{"formula": "FeF6", "sg": "C2/c", "xc": "r2SCAN+U+rVV10", "formation energy from the elements [eV per atom]": -1.45}
{"formula": "ordered Hf0.5Zr0.5Se3", "sg": "Pm", "xc": "r2SCAN+rVV10", "formation energy from the elements [eV per atom]": -1.21}